With PBEsol, we obtain for Cl$_{S}$ (next to 4 Mo) in Mo$_6$S$_8$Sb (space group R$\bar{3}$) (x_Cl = 12.5%) a lattice constant a of 9.184 Å, a lattice constant c of 11.10 Å, a mean distance from the doped site to its 4 nearest neighbours of 2.519 Å and a change in volume per atom of 2.749 %. Calculations on P$_{Ge}$ in germanium (Ge) (1 out of 32) with r2SCAN yield a lattice constant a of 5.677 Å, a mean distance from the doped site to its 4 nearest neighbours of 2.427 Å and a change in volume per atom of 0.194 %. Calculations on a (1 0 0)-oriented surface of Ge$_2$NiPd (space group Pmn2$_1$) (d$_{slab}$ = 3.6 Å) with PBE yield a surface energy of 0.99 J/m². With PBE, we obtain for a (11$\bar{2}$0)-oriented surface of ordered Sn$_{0.2}$Ge$_{0.8}$S$_{0.2}$Te$_{0.8}$ (space group R3m) (d$_{slab}$ = 8.4 Å) a mean distance to the nearest neighbour of 2.723 Å, a distance between the film's outermost nuclei of 6.600 Å and a shortest distance between two atoms of 2.474 Å. With PBE, we obtain for a neutral Al-on-P antisite in Ga2AlPAs2 (space group I-4m2) (under +2% of biaxial strain in the (001) plane (on the ordered crystal's own axes), 30-atom cell) a mean outward shift of the defect site's first shell of neighbours of 0.094 Å and a largest shift of a host atom of 0.171 Å. Calculations on the (11-20) surface of CdHgSSe (space group R3m) (8.5 Å film) with PBE yield an ionization potential of 5.62 eV. Calculations on C$_6$Mo$_3$Ta$_2$Zr (space group P2/m) with MACE-MPA-0 (machine-learned potential) yield a volume of 11.1 Å³ per atom. With GFN1-xTB (tight binding), we obtain for 3C-silicon carbide (space group F$\bar{4}$3m) a longitudinal speed of sound in a polycrystal of 11.46 km/s, a transverse speed of sound in a polycrystal of 6.818 km/s and an elastic Debye temperature of 1002 K. When it is measured, the longitudinal speed of sound is 11.2 km/s (cubic) and the Debye temperature is 1200 K (3C). When SiC (P63mc) is measured, the transverse speed of sound is 7.64 km/s (ceramic, pressureless sintered Enhanced Hexoloy, residual porosity, density 3.156 g/cm3, ultrasonic). With PBEsol, we obtain for P$_{Si}$ (next to 4 Sn) in ordered Si$_{0.5}$Sn$_{0.5}$ (space group R3m) (x_P = 25%) a density of states within about 0.4 eV of the Fermi level of 0.230 states/eV per atom. With SevenNet-l3i5 (machine-learned potential), we obtain for Au$_5$CuSn$_6$ (space group P$\bar{3}$m1) an elastic constant C44 of 15.99 GPa, a Poisson's ratio (Hill average) of 0.401, a longitudinal speed of sound in a polycrystal of 2.900 km/s, a transverse speed of sound in a polycrystal of 1.181 km/s and an elastic Debye temperature of 139.7 K. Calculations on a (11$\bar{2}$0)-oriented surface of ordered Mg$_{0.5}$Cd$_{0.5}$Te (space group R3m) (d$_{slab}$ = 6.9 Å) with r2SCAN yield an ionization potential of 5.73 eV. Calculations on the (010) surface of AuCuSn8 (space group C222) (11.6 Å film) with r2SCAN (remark: doubtful: it includes the strain energy of another functional's geometry) yield a surface energy of 0.38 J/m².